PET-OMAD-S (machine-learned potential) predicts that the (010) surface of GaAlN2 (space group Cm) (7.9 Å film) has an E_surf of 2.1 J/m2.
optB88-vdW gives the (11-20) surface plane of WC-type chromium monocarbide (film 8.0 angstroms in thickness) (remark: doubtful: it includes the strain energy of another functional's geometry) an E_surf of 3.9 J/m2.
DFT-PBE predicts that the (11-20) surface plane of hexagonal NiAg (space group P-6m2) (film 6.8 angstroms in thickness) has an E_surf of 1.0 J/m2.
MACE-MPA-0 (machine-learned potential) gives the (010) surface of PtNiSi2 (space group Pmc21) (5.9 Å film) an E_surf of 1.8 J/m2.
DFT-r2SCAN predicts that the (010) surface of CoCuAl2 (space group Cmmm) (14.0 Å film) (remark: doubtful: it includes the strain energy of another functional's geometry) has an E_surf of 2.1 J/m2.
SevenNet-0 (machine-learned potential) predicts that the (11-20) surface of PdNiAgIn2 (space group P3m1) (6.5 Å film) has an E_surf of 0.8 J/m2.
PET-MAD-S 1.6 (machine-learned potential) predicts that the (11-20) surface plane of rhombohedral ordered TiPtGe0.5Si0.5 (space group R3m) (film 8.3 angstroms in thickness) has an E_surf of 2.1 J/m2.
DFT-PBEsol predicts that the (11-20) surface plane of hcp aluminum (film 9.9 angstroms in thickness) (remark: doubtful: it includes the strain energy of another functional's geometry) has an E_surf of 1.1 J/m2. Experiment gives Al (Fm-3m) a mean surface energy of 0.98 J/m².
PBE+D3 predicts that the (110) surface plane of orthorhombic AuSn4 (space group Ccce) (film 11.4 angstroms in thickness) (remark: doubtful: it includes the strain energy of another functional's geometry) has an E_surf of 0.7 J/m2.
DFT (LDA) gives the (11-20) surface plane of WC-type niobium nitride (film 4.4 angstroms in thickness) (remark: doubtful: it includes the strain energy of another functional's geometry) an E_surf of 3.4 J/m2.
DFT-PBE gives the (001) surface plane of orthorhombic Ru2Si (space group Pnma) (film 11.1 angstroms in thickness) (remark: doubtful: it includes the strain energy of another functional's geometry) an E_surf of 2.5 J/m2.
DFT (LDA) predicts that the (110) surface plane of tetragonal TiCo2Al (space group P4/mmm) (film 8.3 angstroms in thickness) (remark: doubtful: it includes the strain energy of another functional's geometry) has an E_surf of 2.1 J/m2.
PBE+rVV10L predicts that the (100) surface plane of tetragonal LaIrGe3 (space group I4mm) (film 11.2 angstroms in thickness) (remark: doubtful: it includes the strain energy of another functional's geometry) has an E_surf of 1.2 J/m2.
r2SCAN+D3(BJ) predicts that the (110) surface plane of rock-salt zinc oxide (space group Fm-3m) (film 10.7 angstroms in thickness) (remark: doubtful: it includes the strain energy of another functional's geometry) has an E_surf of 2.0 J/m2.
PW91 predicts that the (001) surface plane of rock-salt sodium fluoride (film 11.7 angstroms in thickness) has an E_surf of 0.3 J/m2.
DFT-PBEsol predicts that the (11-20) surface plane of rhombohedral ordered InP0.4As0.6 (space group R3m) (film 4.2 angstroms in thickness) has an E_surf of 0.5 J/m2.
DFT-PBEsol gives the (101) surface plane of tetragonal CsMn2P2 (space group I4/mmm) (film 3.6 angstroms in thickness) an E_surf of 1.0 J/m2.
DFT-PBE gives the (100) surface plane of B27 titanium monosilicide (film 9.7 angstroms in thickness) (remark: doubtful: it includes the strain energy of another functional's geometry) an E_surf of 2.4 J/m2.
MACE-MPA-0+D3(BJ) (machine-learned potential) gives the (0001) surface plane of quartz-type germania (film 15.2 angstroms in thickness) an E_surf of 0.8 J/m2.
DFT-r2SCAN gives the (100) surface of In2AlSb3 (space group I-4m2) (6.8 Å film) an E_surf of 0.5 J/m2.
PET-OMat-S (machine-learned potential) predicts that the (0001) surface plane of D024 TiPd3 (space group P6_3/mmc) (film 11.3 angstroms in thickness) has an E_surf of 1.5 J/m2.
DFT-PBE predicts that the (001) surface of KMnS2 (space group C2/c) (4.9 Å film) has an E_surf of 0.3 J/m2.
DFT-r2SCAN gives the (010) surface of MgZnO2 (space group C2/m) (7.5 Å film) an E_surf of 2.1 J/m2.
DFT-PBEsol gives the (11-20) surface of Si2CGe (space group R3m) (8.4 Å film) an E_surf of 0.6 J/m2.
DFT-PBEsol predicts that the (110) surface plane of tetragonal CoNiCdGe (space group P4mm) (film 6.0 angstroms in thickness) has an E_surf of 1.3 J/m2.
PET-OMAD-S (machine-learned potential) predicts that the (11-20) surface plane of trigonal GaAl2N3 (space group P-3m1) (film 7.3 angstroms in thickness) has an E_surf of 2.8 J/m2.
DFT-r2SCAN gives the (110) surface of RhPtAl2 (space group P4/mmm) (11.0 Å film) (remark: doubtful: it includes the strain energy of another functional's geometry) an E_surf of 1.3 J/m2.
DFT-PBEsol gives the (010) surface of PdAg2ZnAl4 (space group Amm2) (4.5 Å film) an E_surf of 1.3 J/m2.
DFT (LDA) gives the (010) surface of GeSi2N4 (space group P21/m) (4.4 Å film) (remark: doubtful: it includes the strain energy of another functional's geometry) an E_surf of 3.0 J/m2.
DFT-PBE gives the (100) surface plane of monoclinic ordered W0.5Mo0.5Si2 (space group C2/m) (film 15.7 angstroms in thickness) an E_surf of 2.4 J/m2.
DFT (LDA) gives the (11-20) surface plane of thallium indium disulfide-III (space group P6_3/mmc) (film 5.7 angstroms in thickness) (remark: doubtful: it includes the strain energy of another functional's geometry) an E_surf of 0.6 J/m2.
DFT (LDA) predicts that the (11-20) surface plane of WC-type molybdenum mononitride (film 8.6 angstroms in thickness) (remark: doubtful: it includes the strain energy of another functional's geometry) has an E_surf of 2.4 J/m2.